Computed values

crystal & space group & functional & result \\
\hline
RbAgBiF₅ & C2/c & r2SCAN shifted to the HSE06 gap & refractive index at long wavelengths 1.60; electronic permittivity 2.55; refractive index at 589 nm 1.62; birefringence at long wavelengths 0.033; birefringence at 589 nm 0.036; Abbe number 37 \\
Cs₃Ga₄Al₅ & I4̄m2 & r2SCAN shifted to the HSE06 gap & refractive index at long wavelengths 4.43; electronic permittivity 19.6; refractive index at 589 nm 5.12; birefringence at long wavelengths 0.030; birefringence at 589 nm 1.916; onset of direct absorption at 1 per μm 0.67 eV \\
RbKSnS3 & P-1 & r2SCAN+rVV10 shifted to the HSE06 gap & refractive index at long wavelengths 1.99; electronic permittivity 3.97; refractive index at 589 nm 2.07; birefringence at long wavelengths 0.112; birefringence at 589 nm 0.125; Abbe number 16 \\
Zn₂AuInS₄ & I4̄2m & r2SCAN shifted to the HSE06 gap & refractive index at long wavelengths 2.54; electronic permittivity 6.45; refractive index at 589 nm 2.76; birefringence at long wavelengths 0.012; birefringence at 589 nm 0.107; onset of direct absorption at 1 per μm 1.63 eV \\
LiSrAuS₂ & P2/c & r2SCAN shifted to the HSE06 gap & refractive index at long wavelengths 2.30; electronic permittivity 5.30; refractive index at 589 nm 2.43; birefringence at long wavelengths 0.202; birefringence at 589 nm 0.230; Abbe number 13 \\
Zr₃TeBr₇ & P3m1 & r2SCAN+rVV10 shifted to the HSE06 gap & refractive index at long wavelengths 2.45; electronic permittivity 6.02; refractive index at 589 nm 2.69; birefringence at long wavelengths 0.295; birefringence at 589 nm 0.110; onset of direct absorption at 1 per μm 1.31 eV \\
AgScV₂O₇ & C2 & r2SCAN shifted to the HSE06 gap & refractive index at long wavelengths 2.12; electronic permittivity 4.50; refractive index at 589 nm 2.21; birefringence at long wavelengths 0.170; birefringence at 589 nm 0.202; Abbe number 16 \\
K₄IO₅ & I4 & r2SCAN shifted to the HSE06 gap & refractive index at long wavelengths 1.76; electronic permittivity 3.10; refractive index at 589 nm 1.69; birefringence at long wavelengths 0.166; birefringence at 589 nm 0.100; onset of direct absorption at 1 per μm 1.91 eV \\
MgPdPt2O6 & Cmmm & r2SCAN shifted to the HSE06 gap & refractive index at long wavelengths 2.70; electronic permittivity 7.30; refractive index at 589 nm 2.94; birefringence at long wavelengths 0.136; birefringence at 589 nm 0.288; onset of direct absorption at 1 per μm 2.44 eV \\
CrTi₅(PO₄)₆ & P1 & r2SCAN+U shifted to the HSE06 gap & refractive index at long wavelengths 2.12; electronic permittivity 4.50; birefringence at long wavelengths 0.877; birefringence at 589 nm 1.634; onset of direct absorption at 1 per μm 1.34 eV; calculated onset above band gap 0.03 eV \\
PdIrF6 & P-31c & r2SCAN shifted to the HSE06 gap & refractive index at long wavelengths 2.04; electronic permittivity 4.15; refractive index at 589 nm 2.45; birefringence at long wavelengths 0.143; birefringence at 589 nm 0.386; onset of direct absorption at 1 per μm 2.08 eV \\
ordered SrTe₀.₂₅S₀.₇₅ & R3̄m & r2SCAN+rVV10 shifted to the HSE06 gap & refractive index at long wavelengths 2.17; electronic permittivity 4.72; refractive index at 589 nm 2.29; birefringence at long wavelengths 0.007; birefringence at 589 nm 0.003; onset of direct absorption at 1 per μm 2.91 eV \\
Ba₂HgSbP & P2₁/m & r2SCAN+rVV10 shifted to the HSE06 gap & refractive index at long wavelengths 3.27; electronic permittivity 10.7; refractive index at 589 nm 3.54; birefringence at long wavelengths 0.924; birefringence at 589 nm 0.253; onset of direct absorption at 1 per μm 1.09 eV \\
K₅CuO₂(CO₃) & Aem2 & r2SCAN shifted to the HSE06 gap & refractive index at long wavelengths 1.62; electronic permittivity 2.62; refractive index at 589 nm 1.67; birefringence at long wavelengths 0.023; birefringence at 589 nm 0.025; onset of direct absorption at 1 per μm 2.98 eV \\
Tl₂ZnSnBr₆ & R3̄ & r2SCAN+rVV10 shifted to the HSE06 gap & refractive index at long wavelengths 2.27; electronic permittivity 5.16; refractive index at 589 nm 2.44; birefringence at long wavelengths 0.081; birefringence at 589 nm 0.112; onset of direct absorption at 1 per μm 2.86 eV \\
Rb₆Br₅F & C2/m & r2SCAN+rVV10 shifted to the HSE06 gap & refractive index at long wavelengths 1.59; electronic permittivity 2.54; refractive index at 589 nm 1.61; birefringence at long wavelengths 0.001; birefringence at 589 nm 0.002; Abbe number 40 \\
SrAg2NiF6 & P21/c & r2SCAN+U shifted to the HSE06 gap & refractive index at long wavelengths 1.60; electronic permittivity 2.57; refractive index at 589 nm 1.62; birefringence at long wavelengths 0.007; birefringence at 589 nm 0.008; Abbe number 56 \\
Np₂OCl₈ & Immm & r2SCAN+rVV10 shifted to the HSE06 gap & refractive index at long wavelengths 1.85; electronic permittivity 3.43; refractive index at 589 nm 1.92; birefringence at long wavelengths 0.191; birefringence at 589 nm 0.222; Abbe number 15 \\
C13H13ClN4O & P-1 & r2SCAN+rVV10 shifted to the HSE06 gap & refractive index at long wavelengths 1.83; electronic permittivity 3.35; refractive index at 589 nm 1.90; birefringence at long wavelengths 0.391; birefringence at 589 nm 0.472; Abbe number 16 \\
Rb₈Co₃O₈ & C2/m & r2SCAN+U shifted to the HSE06 gap & refractive index at long wavelengths 1.70; electronic permittivity 2.89; refractive index at 589 nm 1.75; birefringence at long wavelengths 0.170; birefringence at 589 nm 0.204; Abbe number 20 \\
hydrogen trititanate & C2/m & r2SCAN+rVV10 shifted to the HSE06 gap & refractive index at long wavelengths 2.02; electronic permittivity 4.08; refractive index at 589 nm 2.08; birefringence at long wavelengths 0.108; birefringence at 589 nm 0.115; Abbe number 25 \\
Ni₂Mn₃O₈ & Pmn2₁ & r2SCAN+U shifted to the HSE06 gap & refractive index at long wavelengths 2.46; electronic permittivity 6.03; refractive index at 589 nm 2.61; birefringence at long wavelengths 0.161; birefringence at 589 nm 0.191; Abbe number 11 \\
C6H18Cl2N2O2 & P-1 & r2SCAN+rVV10 shifted to the HSE06 gap & refractive index at long wavelengths 1.61; electronic permittivity 2.59; refractive index at 589 nm 1.62; birefringence at long wavelengths 0.018; birefringence at 589 nm 0.018; Abbe number 60 \\
ordered AgSn₀.₅Ge₀.₅Br₃ & R3 & r2SCAN+rVV10 shifted to the HSE06 gap & refractive index at long wavelengths 2.25; electronic permittivity 5.05; refractive index at 589 nm 2.40; birefringence at long wavelengths 0.018; birefringence at 589 nm 0.027; Abbe number 9.9 \\